Calculated properties

Calculations on an extra Zn atom in amorphous AlN (charge 0, mean over cells) with r2SCAN (remark: not checked against measurements; a learned potential made the glass; a lower path may be missing; charge or spin leaves the guest in some cells) yield a barrier to migrate 10 Å from its lowest site of 3.05 eV.
Calculations on intact adsorbed CF3COOH on clean Mo(110) (adsorbed at an areal density of 0.89/nm²) with r2SCAN on r2SCAN+rVV10 geometries yield a work function with the adsorbate of 4.70 eV.
With r2SCAN+rVV10, we obtain for ruthenium incorporated on the arsenic sublattice in monoclinic As2Te3 (4i site, CN = 6 (Te), mean d = 2.87 Å) a distance from the Ru atom to its nearest neighbour, Te (charge 0) of 2.62 Å, a displacement of the Ru atom from the lattice site (charge 0) of 0.17 Å, a distance from the Ru atom to its nearest neighbour, Te (charge -1) of 2.62 Å and a displacement of the Ru atom from the lattice site (charge -1) of 0.18 Å.
Calculations on an O atom (in a molecule with no bond to the surface; bonded to C; one of 6 alike) of intact adsorbed Mo(CO)6 on amorphous SiO2 surface at a coverage of 4.1 OH per nm² (adsorbed at an areal density of 0.69/nm²) with PBEsol ΔSCF on r2SCAN+rVV10 geometries (remark: not checked against measurements; one small patch, and a learned potential made the glass; the surface is metastable, as it has a lower form) yield a core-level O 1s binding-energy shift (relative to O bonded to C in gaseous hexacarbonylmolybdenum) of -0.63 eV.
Calculations on the gas-phase dissociation BH3(OH2) → BH2(OH2) + H with ωB97M-V//ωB97X-D3(BJ) (remark: not checked against measurements) yield a bond dissociation energy at 0 K of 4.42 eV.
Calculations on the gas-phase reaction e + AsI → I⁺ + As + 2e with ωB97M-V//ωB97X-D3(BJ) (remark: not checked against measurements) yield a thermochemical threshold energy at 0 K of 12.32 eV.
With r2SCAN, we obtain for Pt migration by the vacancy mechanism in Cu (Fm-3m) (path: the lowest for long-range travel, on Cu's site, paired with a vacancy of Cu) a migration barrier of 1.19 eV.
With rev-vdW-DF2, we obtain for an ordered monolayer of the amine C18H39N (R-NH2 → RNH2*, R = octadecyl) on bare (111)-oriented Cu2O surface (3.23 molecules/nm², 1 per cell) (remark: this kind of calculation missed its lab check; such changes were mostly too negative; a non-stoichiometric surface may be more stable; includes a rearrangement of the surface) a change in work function on coating (the step in the vacuum level, with no band bending) of -2.45 eV.
With r2SCAN + T-matrix and Boltzmann transport, we obtain for phosphorus incorporated on the oxygen sublattice in monoclinic Ga2O3 (threefold-coordinated O site with two tetrahedral Ga neighbors, +1 charge state, P displaced off-site, free-carrier scattering neglected, defect concentration 1×10²⁰ cm⁻³, directionally averaged) (remark: this method missed its lab check on dopants that give free carriers; the defect's scattering is probably a little low) a lattice thermal conductivity at 200 K of 22.7 W/(m K), a lattice thermal conductivity at 400 K of 11.3 W/(m K) and a lattice thermal conductivity at 600 K of 7.68 W/(m K).
With r2SCAN+rVV10, we obtain for a hexagonal wurtzite AlN(0001) slab between the O-terminated (101) surfaces of two RuO2 electrodes shorted together (8 cation planes thick, rutile RuO2 strained to fit the film, single domain, at the interface that the polarization points toward) (remark: not checked against measurements; an electrode reconstructed; an interface reacted) an areal density of contacts from the film's Al to the electrode's O of 8.0 per nm², a shortest length of contacts from the film's Al to the electrode's O of 1.77 Å, a mean length of contacts from the film's Al to the electrode's O of 1.80 Å, an areal density of contacts from the film's Al to the electrode's Ru of 12.0 per nm², a shortest length of contacts from the film's Al to the electrode's Ru of 2.61 Å and a mean length of contacts from the film's Al to the electrode's Ru of 2.88 Å.
With r2SCAN, we obtain for YRhB4 (Pbam) (r2SCAN structure, axes c < a < b) a product ρλ of resistivity and mean free path (constant mean free path, along a) of 23.7 ×10⁻¹⁶ Ω m², a product ρλ of resistivity and mean free path (constant mean free path, along b) of 20.4 ×10⁻¹⁶ Ω m², a product ρλ of resistivity and mean free path (constant mean free path, along c) of 36.9 ×10⁻¹⁶ Ω m² and a product ρλ of resistivity and mean free path (constant mean free path, from the conductivity's mean over directions) of 25.3 ×10⁻¹⁶ Ω m².
With r2SCAN, we obtain for an O atom (bonded to 1 In and 2 Ga; 3.80 Å from the defect) at interstitial H (charge +1; as a hydroxyl; nearest metals Zn at 2.4 Å, Zn at 2.4 Å, Ga at 2.7 Å, In at 2.9 Å and Zn at 3.4 Å) in low-density a-InGaZnO4 (ρ = 4.75 g/cm³) (remark: such values missed their lab check; a learned potential made the glass) a quadrupole coupling C_Q of ¹⁷O of 4.56 MHz and a field-gradient asymmetry η of 0.49.